Computed values

## ordered Ge₀.₂₅Si₀.₇₅ (R3m), +2.4% strain along [0001], no Poisson relaxation
PET-OMat-S (machine-learned potential) results
E_strain: 6.263 meV/atom
longitudinal stress in uniaxial tension (+) or compression (−): 3.899 GPa

## β-GaS (P63/mmc), -1.6% biaxial strain in the (0001) plane
PBE+D3(BJ) results
E_strain: 5.193 meV/atom
⟨σ_∥⟩ (tension positive): -2.306 GPa